DFT results

| Crystal | Case | Theory | Remark | Transition-state energy relative to the separately adsorbed reactants [eV] |
|---|---|---|---|---|
| reaction MoCp2Cl2* + BH2* → MoCp2Cl* + BH2Cl* on Mo(110) | - | optB88-vdW//rev-vdW-DF2 | the same calculation in rev-vdW-DF2 missed its lab check; the barrier may be far too high, as the path may not begin at the reactant's lowest pose | 1.70 |
| reaction Ru(Me-amd)2* + H* → Ru(Me-amd)* + HMe-amd* on Ru(0001) | HMe-amd: N,N'-dimethylacetamidine, Me-amd: N,N'-dimethylacetamidinate | optB88-vdW//rev-vdW-DF2 | the same calculation in rev-vdW-DF2 missed its lab check; the path may rise further; a much lower path may exist; only an estimate, as no saddle converged | 1.28 |
| reaction TiCpCl2* + Al(CH3)2Cl2* → Ti(CH3)CpCl2* + Al(CH3)Cl2* on Al-terminated Al3Ti(110) | - | r2SCAN+rVV10//rev-vdW-DF2 | the same calculation in rev-vdW-DF2 missed its lab check; may include the slab's own magnetism; only an estimate, as no saddle converged; further bonds break past the saddle | 2.11 |
| reaction Rh(cod)(Cp)* + H* → Rh(cod)* + CpH* on Rh(111) | cod: 1,5-cyclooctadiene | rev-vdW-DF2 | this method missed its lab check; the path may rise further; only an estimate, as no saddle converged | 0.98 |
| the reaction Zn(C2H5)* + IrCl3* → Zn(C2H5)Cl* + IrCl2* on Ir(111) | - | RPBE//rev-vdW-DF2 | - | 1.01 |
| step in which adsorbed CH₃N(C)CH₂CCH₂ and adsorbed O react to give adsorbed CH₃N(C)CH₂CCH and adsorbed OH on Ni(111) | - | rev-vdW-DF2 | this method missed its lab check | 0.90 |
| reaction Ti(N(CH3)2)2(NH2)* + H* → Ti(N(CH3)2)(NH2)* + HN(CH3)2* on N/Ti-terminated TiN(100) | - | r2SCAN+rVV10//rev-vdW-DF2 | the same calculation in rev-vdW-DF2 missed its lab check; the saddle is only one stage's, and another may be higher; DFT didn't follow the whole path | 1.54 |
| step Al(CH₃)(ad) + H(ad) → Al(ad) + CH₄(ad) on the Al termination of RuAl(100) | - | RPBE//rev-vdW-DF2 | a lower minimum lies just before the saddle | 1.41 |
| reaction Ti(CH3CH(CH3)O)4* + H* → Ti(CH3CH(CH3)O)3* + CH3CH(CH3)OH* on Si-terminated C49-TiSi2(021) (axes a < c < b) | - | RPBE//rev-vdW-DF2 | the saddle is only one stage's, and another may be higher; a lower path, on which other bonds change too, may exist; DFT didn't follow the whole path | 2.06 |
| NH₃* + O* → NH₂* + OH* on γ-TiAl(110) (Al termination) | - | rev-vdW-DF2 | this method missed its lab check; the surface itself rearranges; a lower minimum lies just before the saddle | 1.20 |